1. F11Hf2NaV [C2/m]: HSE computed direct gap E_g^dir 4.06 eV, computed band gap in the presence of spin-orbit coupling 4.03 eV
2. AtBr2Sb [C2/m]: r2SCAN+rVV10 volume per atom 37.4 Å^3/atom
3. NpRb3Sb3Se8 [R-3m]: r2SCAN+rVV10 formation energy -0.95 eV atom⁻¹
4. K2Co(C2O4)2·6H2O [P21/c]: HSE computed direct gap E_g^dir 4.51 eV
5. C6H10ClNO [C2/c]: r2SCAN+rVV10 E above hull 181 meV/atom, E_coh 4.41 eV atom⁻¹, calculated density 1.43 g/cm³
6. Ti5Fe4Al [P4/mmm]: r²SCAN R(450 nm) 48 %, R(550 nm) 51 %, R(633 nm) 53 %, R(650 nm) 54 %
7. CoCr2O8Rb [P-1]: r2SCAN+U Cr–O nearest-neighbor distance 1.60 angstrom, Co–O nearest-neighbor distance 1.86 angstrom, Rb–O nearest-neighbor distance 3.03 angstrom
8. BiO4Rb2Y [P2/m]: r2SCAN shifted to the HSE06 gap + spin-orbit coupling refractive index along c* at a wavelength of 589 nm 2.09, n (E ∥ b, λ = 589 nm) 2.22, refractive index at 589 nm for light polarized along a 2.26
9. C30H32N6NiO4P2S4 [P-1]: r2SCAN+rVV10 volume per atom 10.7 Å^3/atom
10. BF4NO2 [P21/c]: r2SCAN+rVV10 n(B 2p) per atom summed over filled states 0.8, centre of gravity of the occupied B 2p states with respect to the top of the valence band -3.91 eV, n(N 2p) per atom summed over filled states 2.2, centre of gravity of the occupied N 2p states with respect to the top of the valence band -9.45 eV, n(O 2p) per atom summed over filled states 3.9, centre of gravity of the occupied O 2p states with respect to the top of the valence band -6.33 eV
11. CoHfSc [C2/m]: r²SCAN n(Sc 3d) per atom summed over filled states 1.9, band center ε_3d − E_F of occupied Sc states -1.65 eV, n(Hf 5d) per atom summed over filled states 3.1, band center ε_5d − E_F of occupied Hf states -2.00 eV, n(Co 3d) per atom summed over filled states 7.9, band center ε_3d − E_F of occupied Co states -2.17 eV
12. AuPdTa6 [Pm-3]: r²SCAN R(450 nm) 61 %, R(550 nm) 63 %, R(633 nm) 62 %, R(650 nm) 62 %
13. C2Ge2TiV3 [P3m1]: r²SCAN d ln μ/d ln V of the magnetic moment μ 7.37, B 187 GPa
14. CaCuIrSi2 [I-4m2]: r²SCAN imaginary part of the dielectric constant due to interband transitions at 0.5 eV 48, imaginary part of the dielectric constant due to interband transitions at 0.75 eV 56, imaginary part of the dielectric constant due to interband transitions at 1 eV 39, imaginary part of the dielectric constant due to interband transitions at 1.25 eV 24, imaginary part of the dielectric constant due to interband transitions at 1.5 eV 16, imaginary part of the dielectric constant due to interband transitions at 2 eV 7.0
15. CoGa4 [R-3m]: r²SCAN zz component of the Co electric-field-gradient tensor in its principal axis system 0.39 ×10²¹ V/m², quadrupole asymmetry parameter for cobalt 0.00, magnitude of e²qQ/h at the Co site 3.95 MHz, highest nuclear quadrupole resonance frequency of cobalt 0.847 MHz
16. Al2GaLa6 [Immm]: r²SCAN imaginary part of the dielectric constant due to interband transitions at 0.5 eV 80, imaginary part of the dielectric constant due to interband transitions at 0.75 eV 51, imaginary part of the dielectric constant due to interband transitions at 1 eV 41, imaginary part of the dielectric constant due to interband transitions at 1.25 eV 37, imaginary part of the dielectric constant due to interband transitions at 1.5 eV 29, imaginary part of the dielectric constant due to interband transitions at 2 eV 22